[LAK on r²SCAN geometries] amorphous In-Zn oxide (In:Zn = 1:2), Zn atom (bonded to 4 O; 2.41 Å from the defect) at an O vacancy holding two H (charge +2; as one H on metal and a hydroxyl; the missing O was bonded to 2 In and 2 Zn; nearest metals In at 2.1 Å, Zn at 2.1 Å, Zn at 2.4 Å, In at 2.8 Å and Zn at 3.0 Å) (remark: such values missed their lab check; a learned potential made the glass; the sign means little, as η is near 1): quadrupole coupling C_Q of ⁶⁷Zn = -20.7 MHz
[TASK] O monovacancy near the interface of HfO2-capped, In-terminated InP(001), 1.2 Å into the amorphous HfO2 from interface 1, the upper cation-terminated (001) face of InP against HfO2, at a site bonded to 2 Hf + 1 In (remark: one site in one model; a metastable level in HSE06; a nearby site is lower; a lower state of another sort isn't counted; a lower structure may be missing; the same calculation in HSE06 missed its lab check): transition level above valence band of InP (+2/+1) = 0.90 eV
[DFT (r2SCAN)] Ga-doped polar orthorhombic ZrO2 (Pca2₁) with Ga on 6.25% of cation sites and charge-compensating vacancies on 1.56% of O sites, biaxially strained (-2%) (001) film, single Zr30Ga2O63 SQS, coherent polarization reversal through the tetragonal structure (remark: the same calculation in r2SCAN+rVV10 missed its lab check; real films switch at far lower fields): intrinsic coercive field from the path's steepest slope (forward) = 10.2 MV/cm, intrinsic coercive field from the path's steepest slope (backward) = 6.0 MV/cm
[DFT (r2SCAN)] amorphous indium-zinc oxide (1:5 In:Zn), O atom (bonded to 2 In and 2 Zn; 3.15 Å from the defect) at an O vacancy (charge 0; the missing O was bonded to 1 In and 3 Zn; nearest metals Zn at 1.7 Å, Zn at 1.7 Å, Zn at 1.7 Å, In at 2.5 Å and In at 3.4 Å) (remark: not checked against measurements; a learned potential made the glass; with the core hole its sign may differ): initial-state O 1s binding-energy shift (relative to its element's mean in the defect-free film) = 0.13 eV, initial-state O 1s binding-energy shift (relative to the same atom without the defect) = 0.09 eV
[DFT (r2SCAN)] amorphous In-Ga-Zn oxide (In:Ga:Zn = 10:1:1), O atom (bonded to 4 In; 3.42 Å from the defect) at interstitial H (charge -1; as a hydroxyl; nearest metals In at 2.6 Å, In at 2.6 Å, In at 2.7 Å, In at 2.8 Å and In at 3.1 Å) (remark: not checked against measurements; a learned potential made the glass; it may ionize in a larger cell; metals trap two of the electrons, and in HSE06 such forms are almost never as stable as charge +1; without the cell's charged background, about 0.2 eV higher per unit of positive charge; with the core hole its sign may differ): initial-state O 1s binding-energy shift (relative to its element's mean in the defect-free film) = -0.01 eV, initial-state O 1s binding-energy shift (relative to the same atom without the defect) = 0.33 eV
[DFT (r2SCAN)] ferroelectric LiNbO3 (R3c), interstitial K (remark: the guest may have taken a host atom's site): distance from the K atom to its nearest neighbour, O (charge +1) = 2.30 Å
[DFT (r2SCAN)] rutile germania (P42/mnm, no. 136), cobalt substituting for germanium, spin-polarized, total moment 0 μB at charge state -1 and 1 μB at charge state -2, not the lowest-energy structure but a metastable one at charge state -2 (remark: a lower electronic state was found; one charge would lose its carrier to a band; such values missed their lab check): relaxation energy (charge -1, from the geometry of charge -2) = 0.97 eV, Huang Rhys factor (charge -1, from the geometry of charge -2) = 14, effective phonon energy (charge -1, along the -1/-2 configuration coordinate) = 65 meV, effective phonon energy (charge -2, along the -1/-2 configuration coordinate) = 60 meV, emission width at 0 K (hole capture at charge -2) = 0.62 eV
[harmonic transition-state theory on r²SCAN+rVV10//rev-vdW-DF2] reaction Ru(cymene)(chd)* → Ru(cyclo[CH2CHCHCHCHCH])(cymene)* + H* on Ru(10-15) precovered with 0.6 cymene per nm², 1.69 nm² cell, chd: 1,3-cyclohexadiene, cymene: p-cymene (remark: the same calculation in rev-vdW-DF2 missed its lab check on clean surfaces' barriers; an adsorbate's ring lies on the surface, and has nearly left its metal; it may split as it lands; the barrier may be far too high, as the path may not begin at the reactant's lowest pose; the layer rearranges into a higher form than its reference, and a lower one may exist; the search may have missed a lower arrangement of the layer; may be too fast, as any rise to the separated fragments isn't counted): log10 of the forward rate constant in s⁻¹ (200 °C) = 8.0, log10 of the forward rate constant in s⁻¹ (300 °C) = 9.0, log10 of the forward rate constant in s⁻¹ (400 °C) = 9.6
[r²SCAN ΔSCF] zinc-blende InP (F-43m), Si on In's site next to interstitial H, charge 0, atom: Si with 1 H at 1.53 Å and 4 P at 2.30 to 2.82 Å, part of the defect (remark: such values missed their lab check; one k-point can split like atoms by about 0.3 eV; the frozen core may make Si's shifts 10 to 20% too large): core-level Si 2p binding-energy shift (relative to Si on In's site at charge +1) = -0.71 eV, initial-state part of the Si 2p shift (relative to Si on In's site at charge +1) = -0.75 eV, final-state (screening) part of the Si 2p shift (relative to Si on In's site at charge +1) = 0.04 eV
[harmonic transition-state theory on optB88-vdW//rev-vdW-DF2] reaction (Cp)* → cyclo[CCHCHCHCH]* + H* on Sc/Si-terminated ScSi(010) (axes c < a < b) (remark: the same calculation in rev-vdW-DF2 missed its lab check on barriers): log10 of the forward rate constant in s⁻¹ (200 °C) = -3.1, log10 of the forward rate constant in s⁻¹ (300 °C) = -0.3, log10 of the forward rate constant in s⁻¹ (400 °C) = 1.6, log10 of the backward rate constant in s⁻¹ (300 °C, per site at unit coverages) = 2.3
[r²SCAN+rVV10] β-Si3N4(0001) with F and NH coverages of 6.0 and 6.0 nm⁻², respectively, ligand transfer F* + AlCl3 → Cl* + AlFCl2, which hands Cl to a top Si atom (originally bonded to 3 N and 1 F), lateral cell area of 1.50 nm² (remark: this method missed its lab check on barriers; a higher saddle may lie on the way; the saddle covers only part of the step; the saddle may be that of another motion): activation barrier (from the adsorbed state) = 1.00 eV, transition-state energy (relative to the separated reactants) = -0.05 eV, reverse barrier (from the adsorbed products) = 0.67 eV, overall barrier (largest rise from any state to a later one, desorption included) = 1.47 eV
[DD-PBE0 on HSE06 geometries] c-silicon, indium–tellurium complex (In_Si–Te_Si), charge 0, spin 1/2, about C3v symmetry, nucleus: In with 3 Si at 2.50 Å and 1 Te at 2.85 Å, part of the defect, 4.35 Å from the atom with the most spin (remark: the cell is far too small for this state): net spin on the atom (in its Voronoi cell) = 0.012 electrons
[LAK on r²SCAN geometries] non-crystalline In–Ga–Zn oxide with [In]:[Ga]:[Zn] = 1:3:2, O atom (bonded to 1 In, 1 Ga and 2 Zn at 1.88 to 2.27 Å), quenched structure 6, no defects (remark: such values missed their lab check; a learned potential made the glass): quadrupole coupling C_Q of ¹⁷O = 2.84 MHz
[DFT (r2SCAN)] dangling bond on a Ge atom bonded to three O, with F added, near the interface of GeO2 on Ge(111), 5.9 Å deep in a-GeO2, measured from interface 2 (remark: one site in one model; its depth differs with its charge; the site was built around H, so may be tight; a lower structure may be missing; not checked against measurements): binding energy (positive if bound) relative to a free F atom (Fermi level at the VBM of Ge) = 5.18 eV, binding energy (positive if bound) relative to a free F atom (Fermi level at mid-gap of Ge) = 5.31 eV
[r²SCAN on HSE06 geometries] monoclinic hafnia, magnesium–niobium complex (Mg_Hf–Nb_Hf), charge -2, spin 1/2, about C1 symmetry, nucleus: Hf with 7 O at 2.05 to 2.25 Å, 3.39 Å from the atom with the most spin (remark: hardly checked against measurements for such a metal; the isotropic part lacks core polarization): isotropic ¹⁷⁷Hf hyperfine coupling a = 3.67 MHz, axial ¹⁷⁷Hf hyperfine coupling b (A∥ = a + 2b) = 0.53 MHz
[B3LYP-D4/C-PCM] Ti-O bond scission by aqueous OH⁻ in Ti(OSiH3)2(OH)-OSiH3 (a model cluster for Ti silicate), 3 additional explicit water molecules, 1 M etchant, hydrolysis (remark: this method missed its lab check; the metal has fewer neighbors than in many solids, so may react far more easily than its film; the metal may hold too few waters; ωB97M-V's barriers on metals are below measured ones; forms with a further bridge, which can be much lower, were left out): Gibbs energy rise at 25 °C (between the two points that set ωB97M-V's barrier) = 32.6 kJ/mol
[ωB97M-V/SMD//B3LYP-D4] HF attack on Si(OH)3-CH2SiH3 (a cluster representing SiC or SiCO) in water leading to Si–C cleavage, with 6 extra water molecules treated explicitly, 1 mol L⁻¹ etchant, via a dissociative pathway (remark: this method missed its lab check; no saddle was found, so a constrained structure stands in for it): electronic energy of the third transition state relative to the separated reactants (Si-F forms and 2 H transfers) = 85.4 kJ/mol
[LDA on r²SCAN+rVV10 geometries] Pb-site Ba dopant at a head-to-tail 90° domain wall on the (101) plane of tetragonal PbTiO3, q = 0, defect site (0, 0, 0) in the nonpolar parent cell, 89 Å² of wall per defect (remark: not checked against measurements): binding energy to the wall (positive if they attract) = 0.060 eV, size of its energy difference between the two domains = 0.003 eV
[PBEsol on HSE06 geometries] HZO (Pc, no. 7), aluminum–yttrium complex (Al_Hf–Y_Hf), polar orthorhombic phase, Hf and Zr in alternate (001) planes, charge -1, spin 1/2, about C1 symmetry, nucleus: Zr with 7 O at 2.06 to 2.33 Å, 3.62 Å from the atom with the most spin (remark: this charge is never the stable one): quadrupole coupling eQVzz/h of ⁹¹Zr = -28.6 MHz, net spin on the atom (in its Voronoi cell) = -0.001 electrons
[ωB97M-V/C-PCM//B3LYP-D4 with no outer waters] [Zn(NH2OH)2(H2O)4]^2+ + NH2OH <=> [Zn(NH2OH)3(H2O)3]^2+ + H2O (aqueous), ligand, in any protonation state: hydroxylamine (remark: the same calculation in ωB97M-V/SMD missed its lab check; a structure keeps a stray imaginary mode): log10 of the binding constant at 25 °C = 1.4
[DFT (r2SCAN)] non-crystalline In–Ga–Zn oxide with [In]:[Ga]:[Zn] = 2:1:1, Ga atom (bonded to 4 O; 2.87 Å from the defect) at an O vacancy with one H 2.9 Å away (charge -1; as H on metal; the missing O was bonded to 2 In, 1 Ga and 1 Zn; the metals nearest to the vacant site are Ga at 1.6 Å, In at 1.9 Å, Zn at 2.3 Å, In at 2.3 Å and Zn at 3.0 Å) (remark: not checked against measurements; a learned potential made the glass; it may ionize in a larger cell; metals trap two of the electrons, and in HSE06 such forms are almost never as stable as charge +1; without the cell's charged background, about 0.2 eV higher per unit of positive charge; with the core hole its sign may differ): initial-state Ga 1s binding-energy shift (relative to its element's mean in the defect-free film) = 0.01 eV, initial-state Ga 1s binding-energy shift (relative to the same atom without the defect) = -0.06 eV
[RPBE ΔSCF on r²SCAN+rVV10 geometries] pristine Al(111), O atom (bonded to H and C, and to Al of the surface) of intact adsorbed hexafluoroacetylacetone (enol), surface concentration Γ = 0.91 nm⁻² (remark: its lab check passed, but had no case like this): core-level O 1s binding energy (from the Fermi level, calibrated to one measured line) = 533.73 eV
[rev-vdW-DF2] Ti in place of one Si atom in the top plane of the Si-terminated ZrSi2(021) surface, axes c < a < b (remark: magnetic, but relaxed without spin): height of Ti above the clean surface's top atoms = 0.31 Å, displacement of Ti from the lattice site = 0.42 Å, distance from Ti to the nearest Si = 2.52 Å, distance from Ti to the nearest Zr = 2.91 Å, Bader charge of Ti = 0.45 e, largest displacement of a host atom = 0.18 Å
[r²SCAN+rVV10] WCl5 adsorbate on bixbyite Y2O3(111) bearing 3.1 bridging F per nm² from fluorination, coverage 0.52 × 10¹⁴ cm⁻², molecular state: deformation energy of the surface = 1.97 eV, deformation energy of the adsorbate = 1.73 eV, interaction energy of the deformed adsorbate and surface = -7.20 eV, nonlocal dispersion term of the adsorption energy = -0.57 eV, zero-point energy change on adsorption = 0.03 eV, highest harmonic wavenumber of the adsorbate = 378 cm-1
[HSE06 ΔSCF on r²SCAN+rVV10 geometries] bare anatase TiO2(101), C atom (in C3H7O; bonded to H, O and 2 C) of the adsorbed product of the step Ti(OiPr)4 → Ti(OiPr)3* + OiPr*, coverage 0.86 per nm² (remark: not checked against measurements; the product may have lower forms): core-level C 1s binding-energy shift (relative to C bonded to H, O and 2 C in gaseous Ti(OiPr)4) = -0.09 eV
[DFT (r2SCAN)] 2H-aluminum nitride, gallium–hydrogen complex (Ga_Al–H_i), charge -1, Cs symmetry, atom: the defect's H, with 3 Al as neighbours: single-atom (Einstein) wavenumber (stiffest axis, with all other atoms held) = 1685 cm-1, single-atom (Einstein) wavenumber (middle axis, with all other atoms held) = 1679 cm-1, single-atom (Einstein) wavenumber (softest axis, with all other atoms held) = 1358 cm-1
[DFT (r2SCAN)] non-crystalline In–Ga–Zn oxide with [In]:[Ga]:[Zn] = 2:1:2, H atom (neighbours In at 1.89 Å (which has 4 O), In at 1.96 Å (5 O); nearest O at 2.51 and 2.66 Å) at an O vacancy holding two H (charge 0; as two H on metals; the missing O was bonded to 3 In and 1 Zn; nearest metals In at 2.0 Å, Zn at 2.1 Å, In at 2.2 Å, In at 2.3 Å and Zn at 3.6 Å) (remark: such values missed their lab check, which had only other elements; a learned potential made the glass): quadrupole coupling C_Q of ²H = 0.050 MHz, field-gradient asymmetry η = 0.38
[hybrid DFT (HSE06)] wurtzite gallium(III) nitride (P63mc, no. 186), fluorine–sulfur complex (F_N–S_N), spin-polarized, total moment 0 μB at charge state +3 and 1 μB at charge state +2, not the lowest-energy structure but a metastable one at charge state +3 (remark: one charge is never the lowest (negative U); the pair isn't bound at some charges; one vibration describes it poorly; from an extrapolated curve; such barriers missed their lab check, and real ones can be far lower): classical capture barrier from the configuration-coordinate curves (electron capture at charge +3) = 0.00 eV, Marcus capture barrier (electron capture at charge +3) = 0.01 eV, Marcus capture barrier (hole capture at charge +2) = 0.12 eV
[r²SCAN+rVV10] hydroxylated alpha-phase Al2O3 (0001) with 15.3 × 10¹⁴ bridging OH groups per cm², Cl atom (in ClZr; bonded to Zr) of the adsorbed product of the step O-H* + (O)2ZrCl2* → (O)3ZrCl* + HCl (earlier: ZrCl4 binds at O-H and loses Cl as HCl, then the grafted group loses Cl as HCl to another O-H), surface concentration Γ = 0.73 nm⁻² (remark: the product may have lower forms): bond length Cl-Zr = 2.43 Å, height above the adsorbate-free surface's top heavy atom = 3.3 Å
[HISS] Si₂=N• dangling bond with added F near the polar-face Si3N4/Al0.25Ga0.75N interface, 3.3 Å inside a-Si3N4, from interface 1, the metal face (0001) of Al0.25Ga0.75N against Si3N4 (remark: one site in one model; the defect moves or rebonds away from this site; the site was built around H, so may be tight; a lower structure may be missing; the passivant doesn't stay bonded at the defect; not checked against measurements): binding energy (positive if bound) relative to a free F atom (charge -1 before and after) = 1.94 eV, binding energy (positive if bound) relative to a free F atom (Fermi level at mid-gap of Al0.25Ga0.75N) = 1.94 eV, binding energy (positive if bound) relative to a free F atom (Fermi level at the CBM of Al0.25Ga0.75N) = 4.13 eV
[harmonic transition-state theory on optB88-vdW//rev-vdW-DF2] bond-breaking step CH3OH* → CH3* + OH* on Rh(211) with a pre-adsorbed (EtCp) layer of 1.7 nm⁻², simulation cell of 1.78 nm² in the surface plane (remark: the same calculation in rev-vdW-DF2 missed its lab check on clean surfaces' barriers; a lower path, on which other bonds change too, may exist): log10 of the forward rate constant in s⁻¹ (200 °C) = -2.3, log10 of the forward rate constant in s⁻¹ (300 °C) = 0.4, log10 of the forward rate constant in s⁻¹ (400 °C) = 2.3, log10 of the backward rate constant in s⁻¹ (300 °C, per site at unit coverages) = -7.8, log10 of the reaction probability per collision from the gas (300 °C, if the layer doesn't block it) = -8.8
[DFT (r2SCAN)] hexagonal SiC (4H, P6₃mc) containing 3.8×10²⁰ Bi atoms/cm³ in place of 0.781% of the C atoms, neutral dopants periodically arranged on hexagonal sites (4 Si neighbors, symmetry 3m), undoped lattice constants from r2SCAN, SOC omitted (remark: not checked against measurements; another form is close in energy, and other methods may prefer it; its carriers are neither clearly free nor bound; the conduction band edge is ill-defined): shift on doping of the lowest level into which the conduction band edge splits (majority spin) = -0.373 eV, spectral weight of the lowest level into which the conduction band edge splits (majority spin) = 16 %, shift on doping of the second-lowest level into which the conduction band edge splits (majority spin) = -0.036 eV, spectral weight of the second-lowest level into which the conduction band edge splits (majority spin) = 13 %, shift on doping of the third-lowest level into which the conduction band edge splits (majority spin) = 0.008 eV, spectral weight of the third-lowest level into which the conduction band edge splits (majority spin) = 65 %